Computed values

MoNi3 in Pmmn, (100) surface, 8.5 Å film by WC (remark: doubtful: it includes the strain energy of another functional's geometry) => surface formation energy 2.56 J/m²
CsCl-type ruthenium monoaluminide(110) surface, slab thickness = 8.4 Å by PBE (remark: doubtful: it includes the strain energy of another functional's geometry) => surface formation energy 2.21 J/m²
marcasite FeTe2 in Pnnm, (001) surface, 7.8 Å film by PET-MAD-S 1.6 (machine-learned potential) => surface formation energy 1.05 J/m²
monoclinic GeSiO4(010) surface in Cc, slab thickness = 8.9 Å by PBE => surface formation energy 0.85 J/m²
orthorhombic TiMo(100) surface in Cmmm, slab thickness = 4.8 Å by EAM (force field) => surface formation energy 2.03 J/m²
tetrarooseveltite (bismuth orthoarsenate), (001) face, slab thickness = 11.6 Å by PBE+D3 (remark: doubtful: it includes the strain energy of another functional's geometry) => surface formation energy 0.82 J/m²
chalcopyrite CGSe(110) surface, slab thickness = 6.0 Å by PBE => surface formation energy 0.31 J/m²
C49-titanium disilicide(001) surface, slab thickness = 3.6 Å by LDA (remark: doubtful: it includes the strain energy of another functional's geometry) => surface formation energy 2.05 J/m²
tetragonal bismuth oxyselenide(101) surface in I4/mmm, slab thickness = 11.2 Å by MACE-MPA-0+D3(BJ) (machine-learned potential) => surface formation energy 0.72 J/m²
trigonal GaAlNP(11-20) surface in P3m1, slab thickness = 5.2 Å by r2SCAN (remark: doubtful: it includes the strain energy of another functional's geometry) => surface formation energy 0.81 J/m²
rhombohedral Cd4ZnTe5(11-20) surface in R3m, slab thickness = 6.8 Å by optB88-vdW (remark: doubtful: it includes the strain energy of another functional's geometry) => surface formation energy 0.34 J/m²
NiCu6 in C2/m, (100) surface, 8.4 Å film by LDA (remark: doubtful: it includes the strain energy of another functional's geometry) => surface formation energy 2.03 J/m²
tetragonal Mg2SnSiN4(100) surface in I-4, slab thickness = 11.8 Å by r2SCAN+D3(BJ) (remark: doubtful: it includes the strain energy of another functional's geometry) => surface formation energy 3.33 J/m²
monoclinic CoNiAl2(001) surface in P2_1, slab thickness = 9.1 Å by PBEsol => surface formation energy 2.73 J/m²
trigonal AlGaN2(11-20) surface in P3m1, slab thickness = 4.7 Å by PBEsol => surface formation energy 2.23 J/m²
cubic stannic sulfide(001) surface in Fd-3m, slab thickness = 10.5 Å by PET-MAD-S 1.6 (machine-learned potential) => surface formation energy 0.42 J/m²
rhombohedral AuCu3O2(0001) surface in R-3m, slab thickness = 11.6 Å by PET-OMat-S (machine-learned potential) => surface formation energy 0.48 J/m²
monoclinic RuVO4(010) surface in P2_1/c, slab thickness = 7.2 Å by r2SCAN (remark: doubtful: it includes the strain energy of another functional's geometry) => surface formation energy 1.28 J/m²
orthorhombic ruthenium diboride(100) surface, slab thickness = 8.6 Å by PBEsol => surface formation energy 2.89 J/m²
tetragonal TaTiC2(110) surface in P4/mmm, slab thickness = 6.6 Å by PBEsol (remark: doubtful: it includes the strain energy of another functional's geometry) => surface formation energy 1.82 J/m²
rock-salt NaCl(001) surface in Fm-3m, slab thickness = 8.4 Å by PBE => surface formation energy 0.14 J/m² [experiment: surface energy = 0.3 J/m² ((001) face, extrapolated to 0 K, cleavage or contact angle)]
α-CdSO4 in Pmn21, (100) surface, 6.6 Å film by PBE => surface formation energy 0.31 J/m²
hcp cobalt metal(0001) surface in P6_3/mmc, slab thickness = 4.0 Å by EAM (force field) => surface formation energy 3.07 J/m² [experiment: Co (β (HCP), P63/mmc): mean surface energy = 2.1 J/m²]
orthorhombic MgCdZn2O4(010) surface in Amm2, slab thickness = 4.0 Å by CHGNet 0.3.0+D3(BJ) (machine-learned potential) => surface formation energy 2.18 J/m²